Calculated properties

## Co3Pd8 (space group C2/m)
SevenNet-l3i5 (machine-learned potential) results
shear modulus (Hill average): 62.95 GPa
Young's modulus (Hill average): 168.8 GPa
Poisson's ratio (Hill average): 0.341
longitudinal speed of sound in a polycrystal: 4.901 km/s
transverse speed of sound in a polycrystal: 2.409 km/s
elastic Debye temperature: 331.7 K

## Ga2AlB2P5 (space group R3m, no. 160), ordered, space group R3m, 36% unlike pairs
r2SCAN meta-GGA results
density: 3.393 g/cm³
mean distance to the nearest neighbour: 2.133 Å
lattice constant a: 3.602 Å
lattice constant c: 89.58 Å

## MgLi5Mn3Ni3 (space group Imm2, no. 44)
r2SCAN meta-GGA results
density of states within about 0.4 eV of the Fermi level: 0.471 states/eV per atom
spin polarisation near the Fermi level: -41.62 %
largest spin moment on one atom: 4.057 μB

## Hf4SnS9Se (space group P3m1, no. 156)
HSE06+D3 results
lattice constant a: 3.635 Å
lattice constant c: 30.36 Å
density: 5.739 g/cm³
mean distance to the nearest neighbour: 2.546 Å
shortest distance from Se to its first shell of neighbours: 2.650 Å
longest distance from Se to its first shell of neighbours: 2.650 Å

## Nb3Al2 (space group P4/mbm, no. 127), under an applied pressure of 10 GPa
DFT-LDA results
volume: 15.6 Å³ per atom

## LaV2O6 (space group C2/m)
r2SCAN meta-GGA results
largest spin moment on one atom: 0.549 μB

## PtCuO2 (space group R-3m, no. 166)
SevenNet-0 (machine-learned potential) results
lowest optical phonon at the zone centre (negative if imaginary): 100.5 cm⁻¹

## KCO2H (space group Cmcm, no. 63), (100)-plane biaxial strain: +2%, cell clamped out of plane
optPBE-vdW results
calculated band gap: 4.35 eV

## La3Pd4Ag4 (space group Immm, no. 71), fixed La3Pd4Zn4 cell
DFT (PBEsol) results
elastic Debye temperature: 191.1 K

## Np2Rh2Al (space group P4/mbm, no. 127)
r2SCAN meta-GGA results
formation energy: -0.62 eV per atom

## Rb2GeSe2O8 (space group R-3m)
OFR2 results
formation energy: -1.07 eV per atom

## S (space group P3221), at 1.5 GPa
evGW0@r²SCAN results
calculated smallest direct gap: 3.894 eV